Ba24 Cu1 Mo7 O48 (P1); HSE06; computed band gap: 1.7 eV
Cu3 Ga8 Ni2 (Cmmm); r2SCAN; bulk modulus: 117 GPa
Bi4 O11 Ta2 (P1̄); r2SCAN; hole mass in the lightest direction: 2.45 mₑ; hole mass in the heaviest direction: 14.46 mₑ; density-of-states mass of the holes: 7.85 mₑ; holes' distance to the next band at their edge: 0.22 eV; holes' least distance to the next band, among the states near their edge: 0.01 eV; distance from the holes' edge to the other spin's: 0.00 eV
As2 Te3 (P2₁/m); HSE06+D3; computed least direct gap: 0.33 eV; density: 6.79 g/cm³; energy above competing phases: 12 meV/atom; vs measured: As2 Te3 (C2/m): band gap 1.0 eV (298 K), density 6 g/cm³ (300 K)
Ho9 Na1 O26 Si6 (P3); r2SCAN (remark: 4f moments left out); net magnetic moment: 0.0 μB/atom
S1 Sb2 Se2 (R3̄m); r2SCAN; electronic permittivity by r2SCAN: 20.66
alpha-NaVO3 (C2/c); G0W0@r2SCAN; computed least direct gap by G0W0 with spin-orbit coupling: 5.90 eV; computed excess of the least direct gap over the band gap by G0W0 with spin-orbit coupling: 0.02 eV
Ag2 Hg1 S4 Si1 (Pmn2₁); r2SCAN+rVV10; volume: 22 Å³/atom
Ba3 Bi2 O8 (R3̄m); r2SCAN; bulk modulus: 67 GPa
Ca1 O5 Ti2 (Pmmn), (010) face; PBEsol; surface energy: 0.8 J/m2
B2 Ni1 Ta1 (Pnma); r2SCAN; net magnetic moment: 0.0 μB/atom
Mo1 Zn7 (Fm3̄m), helium in an interstitial position; r2SCAN; change of the cell's net moment with one He atom added: 0.00 μB
Cs2 S3 Ti1 (Cmcm), (111) face; r2SCAN+rVV10; surface energy: 0.3 J/m2
Al1 Ge1 Ni6 (P4/mmm), (112) face; r2SCAN; surface energy: 1.9 J/m2
B6 Mn23 (Fm3̄m); r2SCAN (remark: the magnetic order is undecided); net magnetic moment: 0.2 μB/atom
Ag2 C2 Cd1 O6 (R3̄); HSE06; computed band gap: 3.0 eV